formula  case  functional  remark  result
gas-phase dissociative ionization e⁻ + Hf(CH2SiMe3)Cl3 → Hf(CH2SiMe3)Cl2 + Cl⁺ + 2 e⁻  -  PBE0-D3(BJ)//ωB97X-D3(BJ)  not checked against measurements  thermochemical threshold energy at 0 K 18.32 eV
cleavage of the Nb–O bond by aqueous F⁻ in the NbO(OH)₂-ONbO(OH)₂ cluster model of Nb₂O₅  1 M etchant, 3 more waters treated explicitly, bond from the metal to the incoming group forms first  B3LYP-D4/C-PCM  this method missed its lab check; the metal has fewer neighbors than in many solids, so may react far more easily than its film; the metal may hold too few waters; ωB97M-V's barriers on metals are below measured ones; forms with a further bridge, which can be much lower, were left out  Gibbs energy rise at 25 °C (between the two points that set ωB97M-V's barrier) 49.8 kJ/mol
CNH₂_ads → CNH_ads + H_ads on aluminum-terminated RuAl(100)  -  harmonic transition-state theory on rev-vdW-DF2  this method missed its lab check on barriers  log10 of the forward rate constant in s⁻¹ (200 °C) 5.7; log10 of the forward rate constant in s⁻¹ (300 °C) 7.0; log10 of the forward rate constant in s⁻¹ (400 °C) 7.9; log10 of the backward rate constant in s⁻¹ (300 °C, per site at unit coverages) 2.1
the gas-phase dissociative electron attachment e⁻ + HfCpF → HfCp⁻ + F  -  PBE0-D3(BJ)//ωB97X-D3(BJ)  not checked against measurements  thermochemical threshold energy at 0 K 6.33 eV
gaseous (CF3)2CHOH  name: hexafluoroisopropanol  r²SCAN-D4//ωB97X-D3(BJ)  not checked against measurements  adiabatic electron affinity (the anion is rearranged) 0.43 eV; anion vertical detachment energy (the anion is rearranged) 4.12 eV
Mo(110) (bare) against a-Si₃N₄ terminated by NH₂ at 4.3 per nm² and NH at 4.3 per nm²  initial uptake of tetrakis(dimethylamido)molybdenum after the inhibitor bis(dimethylamino)dimethylsilane (100 Pa; a full layer wherever it stays), precursor gas at 10 Pa  transition-state theory on optB88-vdW//r²SCAN+rVV10 (no better than guessing on published processes)  r2SCAN+rVV10 missed its lab check on sticking probabilities; first steps on ideal surfaces, not a film's selectivity; one patch of a glass that a learned potential made; the reference surface relaxed to a lower form; the slab has a lower form; this approach missed its lab check on selectivity; uptake on Mo(110) may be too high  log10 of the uptake rate on Mo(110) over that on Si3N4 (150 °C) -15.9; log10 of the uptake rate on Mo(110) over that on Si3N4 (250 °C) -13.4; log10 of the uptake rate on Mo(110) over that on Si3N4 (350 °C) -11.6
bare (100)-oriented silicon surface with asymmetric dimers in a primitive (2×2) pattern  surface Si atom (bonded to 3 Si, and to In of the adsorbate; 0.2 Å below the adsorbate-free surface's top heavy atom; one of 2 alike) beside intact adsorbed InCl3, at a coverage of 0.85/nm²  PBEsol ΔSCF on r²SCAN+rVV10 geometries  its lab check passed, but had no case like this; partly dissociated, with a bond stretched by over 18%; at best metastable, as a reacted form is lower  core-level Si 2p3/2 binding energy (from the vacuum level of the adsorbate-free surface, calibrated to one measured line) 104.26 eV; core-level Si 2p3/2 binding-energy shift (relative to the substrate's own line) -0.08 eV
bare (110) face of tungsten  reaction MoCl5 → MoCl4* + Cl* at a full inhibitor layer of 1,3-dimethylimidazol-2-ylidene (bound by IMe → C5H7N2* + ½ H2; 3.4 per nm²), lateral cell area: 1.48 nm²  r²SCAN+rVV10  an unconfirmed saddle; the inhibitors move aside, over an unknown barrier  reacting Mo-Cl distance at the transition state 2.91 Å; reacting Mo-W distance at the transition state 2.73 Å; reacting Cl-W distance at the transition state 3.32 Å
Ru interstitial in a-W₅₀Si₂₀N₃₀  initially placed in the largest voids and relaxed, averaged over sites  PBEsol on r²SCAN geometries  not checked against measurements; a learned potential made the glass  solution energy (against bulk Ru) 0.13 eV
gaseous GaMe2(NC4H8)⁻  doublet, anion of: dimethyl(pyrrolidino)gallium  ωB97X-D3(BJ)  the ion is at best metastable  Ga-C distance (center to ligand) 2.026 Å; Ga-N distance 1.932 Å; C-Ga-C angle 114 degrees; C-Ga-N angle 107 degrees
gas-phase dissociative ionization e⁻ + GaMe2Et → GaMe2 + C2H5⁺ + 2 e⁻  -  CCSD(T)//ωB97X-D3(BJ)  not checked against measurements  thermochemical threshold energy at 0 K 11.17 eV
gas-phase reaction Se(NiPr2)2 → Se(NHiPr)(NiPr2) + propene  -  PBE0-D3(BJ)  -  magnitude of the transition state's imaginary frequency 998 cm-1; C-H distance in the transition state (breaking bond) 1.698 Å; N-C distance in the transition state (breaking bond) 1.583 Å; N-H distance in the transition state (forming bond) 1.138 Å